First-principles data

rhombohedral MgMnSSe (space group R3m) | MACE-MPA-0 (machine-learned potential) (remark: not the ground state; without LO-TO splitting) | highest zone-center phonon 251 cm⁻¹
TaW3S8 (space group Pmm2), -3% biaxial strain in the (010) plane, other dimensions held | DFT (r2SCAN) | density of states within about 0.4 eV of the Fermi level 0.253 states/eV per atom
InGaS2, sheet, on the lattice of InGaSe2 | hybrid DFT (HSE06) (remark: doubtful) | electron affinity 4.55 eV
monoclinic AlIn2Ga3N6 (space group Cm), +1.5% uniaxial deformation along [100], cell otherwise fixed | DFT (LDA) | electron effective mass 0.14 electron masses
bcc Fe (space group Im-3m) | AM05 | magnetic moment 2.13 μB per atom; vs experiment: saturation moment per atom 2.22 μB (ground state)
monoclinic Nb2VN3 (space group Cm), ε_[001] = +1%, uniaxial | DFT-PBE | volume 10.3 Å³ per atom
trigonal HfZr2TaN4 (space group P3m1), (0001) plane strained biaxially by -0.5% | DFT-PBE | lattice constant a 3.105 Å | lattice constant c 22.13 Å | density 10.75 g/cm³ | mean distance to the nearest neighbour 2.244 Å | shortest distance from N to its first shell of neighbours 2.220 Å | longest distance from N to its first shell of neighbours 2.325 Å
monoclinic NbSbO5 (space group Cc) | SevenNet-l3i5 (machine-learned potential) | volume 12.3 Å³ per atom